First-principles data

With HSE06, we obtain for monoclinic SnGeF6 in C2/c a calculated smallest valence-to-conduction band separation at the same k-point of 5.86 eV, a calculated E_g (with SOC) of 5.82 eV and a calculated smallest direct gap including spin–orbit coupling (SOC) of 5.82 eV. Calculations on orthorhombic CeVSb3 in Pbcm with r2SCAN+rVV10 yield a DOS(E_F) of 0.51 per eV per atom. Calculations on rhombohedral AcScGa2O6 in R-3 with r2SCAN yield a magnitude of the O quadrupole coupling constant of 2.43 MHz and a highest O NQR frequency of 0.647 MHz. With r2SCAN, we obtain for TiCu5Zn6 in Immm a worst-axis resistivity scaling figure of merit ρ_0 × λ of 33.6 ×10⁻¹⁶ Ω m². With r2SCAN, we obtain for La13Sc3 in Amm2 a closest Sc–Sc contact distance of 3.47 Å, a closest La–Sc contact distance of 3.49 Å and a closest La–La contact distance of 3.52 Å. With r2SCAN+rVV10, we obtain for triclinic Rb4Fe2S5 in P-1 a stiffness matrix element C44 of 15.8 GPa, a stiffness matrix element C55 of 9.9 GPa, a stiffness matrix element C66 of 14.5 GPa, a stiffness matrix element C14 of -0.9 GPa, a stiffness matrix element C15 of -3.0 GPa and a stiffness matrix element C16 of -2.5 GPa. With r2SCAN, we obtain for orthorhombic Sc4AuSnN in Cmcm an Im ε_inter at ħω = 3 eV of 11 and an Im ε_inter at ħω = 5 eV of 7.8. Calculations on monoclinic AgCrO4 in P21/c with r2SCAN+rVV10 yield a largest magnetic moment from the spin density integrated over an atomic sphere of 0.35 μB.